Simulation summary

## H2O on the DMBD-covered Ru(10-15) surface (1.2 DMBD nm⁻²), 1.69 nm² cell, dmbd: 2,3-dimethylbutadiene
optB88-vdW//rev-vdW-DF2 results
remark: the same calculation in rev-vdW-DF2 missed its lab check on clean surfaces; the clean surface's cell may differ in width
ΔE_ads relative to the clean surface (positive = weaker adsorption): 0.02 eV

## OH adsorbed on Mo(110) precovered with 1.1 PhMe per nm², 1.75 nm² cell
optB88-vdW//rev-vdW-DF2 results
remark: the same calculation in rev-vdW-DF2 missed its lab check on clean surfaces; the clean surface's cell may differ in width
ΔE_ads relative to the clean surface (positive = weaker adsorption): 0.06 eV

## adsorbed BH2 on Ir(111) bearing 1.9 preadsorbed 1,1,1,5,5,5-hexafluoroacetylacetonate (hfac) groups per nm², 1.61 nm² cell, hfac: hexafluoroacetylacetonate
optB88-vdW//rev-vdW-DF2 results
remark: the same calculation in rev-vdW-DF2 missed its lab check on clean surfaces; the clean surface's cell may differ in width
ΔE_ads relative to the clean surface (positive = weaker adsorption): 0.07 eV

## atomic H adsorbed on Rh(111) precovered with 1.9 hfac per nm², 1.57 nm² cell, hfac: hexafluoroacetylacetonate
rev-vdW-DF2 results
remark: this method missed its lab check on clean surfaces; the clean surface's cell may differ in width
ΔE_ads relative to the clean surface (positive = weaker adsorption): 0.06 eV

## H2 on Al/Sc-terminated Al3Sc(111) with 16.4 preadsorbed Al atoms/nm², lateral cell area: 1.16 nm²
optB88-vdW//rev-vdW-DF2 results
remark: the same calculation in rev-vdW-DF2 missed its lab check on clean surfaces; it binds differently on the clean surface
ΔE_ads relative to the clean surface (positive = weaker adsorption): 0.20 eV

## AlH(CH3)2 adsorbed on (110)-oriented, Al/Rh-terminated RhAl after prior adsorption of 7.9 CH3 per nm², lateral cell area: 1.01 nm²
r2SCAN+rVV10//rev-vdW-DF2 results
remark: the same calculation in rev-vdW-DF2 missed its lab check on clean surfaces; a bond is so stretched that an adsorbate may be little more than its pieces; it binds differently on the clean surface
ΔE_ads relative to the clean surface (positive = weaker adsorption): 2.10 eV